Calculated properties

With r2SCAN+U, we obtain for Y-type hexaferrite BaZnFe₆O₁₁ a number of 5p electrons per barium atom in filled states of 5.9, a VBM-referenced center of mass of the occupied Ba 5p partial DOS of -11.46 eV, a number of 3d electrons per zinc atom in filled states of 9.9, a VBM-referenced center of mass of the occupied Zn 3d partial DOS of -4.69 eV, a number of 3d electrons per iron atom in filled states of 5.7 and a VBM-referenced center of mass of the occupied Fe 3d partial DOS of -5.86 eV.

Calculations on TiIr₂Be (space group Fm3̄m, No. 225) with r²SCAN yield a number of 3d electrons per titanium atom in filled states of 2.8, an occupied Ti 3d band center relative to the Fermi level of -3.91 eV, a number of 5d electrons per iridium atom in filled states of 7.9 and an occupied Ir 5d band center relative to the Fermi level of -4.12 eV.

With r²SCAN, we obtain for Cs₃RbAg₂F₉ (space group P3̄m1, No. 164) a number of 5p electrons per cesium atom in filled states of 5.9, a VBM-referenced center of mass of the occupied Cs 5p partial DOS of -6.33 eV, a number of 4p electrons per rubidium atom in filled states of 5.9, a VBM-referenced center of mass of the occupied Rb 4p partial DOS of -8.47 eV, a number of 4d electrons per silver atom in filled states of 9.1 and a VBM-referenced center of mass of the occupied Ag 4d partial DOS of -3.37 eV.

With r2SCAN+rVV10, we obtain for K₂CuAuI₆ (space group I4/mmm, No. 139) a number of 5p electrons per iodine atom in filled states of 5.4 and a VBM-referenced center of mass of the occupied I 5p partial DOS of -1.95 eV.

Calculations on BaRhIrGe₂ (space group I4̄m2, No. 119) with r²SCAN yield a number of 4s electrons per germanium atom in filled states of 1.6, an occupied Ge 4s band center relative to the Fermi level of -9.02 eV, a number of 4p electrons per germanium atom in filled states of 3.0 and an occupied Ge 4p band center relative to the Fermi level of -3.47 eV.

Calculations on Fe₃V₂W(PO₄)₆ (space group R3, No. 146) with r2SCAN+U yield a number of 3p electrons per phosphorus atom in filled states of 1.0, a VBM-referenced center of mass of the occupied P 3p partial DOS of -7.36 eV, a number of 2p electrons per oxygen atom in filled states of 5.1 and a VBM-referenced center of mass of the occupied O 2p partial DOS of -5.18 eV.

With r²SCAN, we obtain for MgPtGe (space group Pnma, No. 62) a number of 5d electrons per platinum atom in filled states of 9.2, an occupied Pt 5d band center relative to the Fermi level of -4.06 eV, a number of 4s electrons per germanium atom in filled states of 1.6, an occupied Ge 4s band center relative to the Fermi level of -9.24 eV, a number of 4p electrons per germanium atom in filled states of 3.2 and an occupied Ge 4p band center relative to the Fermi level of -4.09 eV.

Calculations on Ta8Rh (space group I4/mmm) with r²SCAN yield a number of 5d electrons per tantalum atom in filled states of 4.0, an occupied Ta 5d band center relative to the Fermi level of -1.93 eV, a number of 4d electrons per rhodium atom in filled states of 8.2 and an occupied Rh 4d band center relative to the Fermi level of -3.23 eV.